Computed values

Calculations on the band of the antisymmetric C-H stretch of CH2 bonded to C and Si (mixed with the antisymmetric C-H stretch of CH2 bonded to two C; one mode per cell) at the reacting site after the step O-H* + O-Si(nPr)Cl2* → (O)2Si(nPr)Cl* + HCl (earlier: Si(nPr)Cl3 binds at O-H and loses Cl as HCl) on amorphous SiO$_{2}$ with a surface OH density of 4.1 nm⁻² (in-plane cell area of 1.5 nm²) with PBEsol (remark: not checked against measurements; one small patch, and a learned potential made the glass; the product may have lower forms) yield an integrated IR absorption intensity per cell, polarised along the surface normal of 0.0 km/mol.